Computed values

| compound | case | method | remark | Q_Bader of Al (ground state) [e] | q_Bader(Al) with the core hole (hole charge included) [e] |
|---|---|---|---|---|---|
| bare (0001) surface of α-Al₂O₃ | surface Al atom (bonded to 3 O, and to F of the adsorbate; 0.7 Å above the adsorbate-free surface's top heavy atom) beside reacted CF2 (split into CF (on Al and O) and F (on Al)), surface coverage 0.73 nm⁻² | r²SCAN on r²SCAN+rVV10 geometries | other products may be lower | 2.50 | 2.98 |